r2SCAN run on Al2 Ba2 Zn15 (R-3m) finished: density = 6.53 g/cm³, energy above competing phases = 60 meV/atom, cohesive energy = 1.93 eV/atom, states at Fermi level = 0.19 per eV per atom
r2SCAN run on Ba1 C2 N2 (R-3m) finished: formation energy = -0.44 eV/atom [observed: Ba1 C2 N2 (phase not stated): formation enthalpy -200.4 kJ/mol]
r2SCAN run on Al2 Bi2 Cr2 O9 (Pbam) finished: magnetic moment = 0.00 μB/atom
r2SCAN+rVV10 run on Ac2TiSeS4 (P21) finished: magnetic moment = 0.00 μB/atom
r2SCAN run on Al3 Fe2 Si1 (Fd-3m) finished: largest atomic moment = 1.27 μB, magnetisation = 0.00 T, size of the spin polarisation at Fermi level = 0.0 %, lead of parallel spins over the best other order = -39 meV per magnetic atom
r2SCAN run on F6 Tl1 Zr1 (R-3) finished: largest atomic moment = 0.26 μB, magnetisation = 0.00 T, lead of parallel spins over the best other order = -15 meV per magnetic atom
r2SCAN+rVV10 run on Cl4 K1 Ru1 Tl1 (I4mm) finished: volume = 25.1 Å³/atom
HSE06 run on Ag1 Au3 Se2 (R-3m) finished: magnetic moment = 0.00 μB/atom
r2SCAN+U run on KCr2F6 (P-1) finished: largest atomic moment = 3.12 μB, magnetisation = 0.00 T, lead of parallel spins over the best other order = -2 meV per magnetic atom
r2SCAN run on FeGeO3 clinopyroxene (C2/c) finished: formation energy = -1.61 eV/atom
r2SCAN run on As1 Sb3 Ti2 Zr3 (P63/mcm) finished: magnetic moment = 0.00 μB/atom
r2SCAN run on ScZrSi2 (P21/m) finished: formation energy = -0.92 eV/atom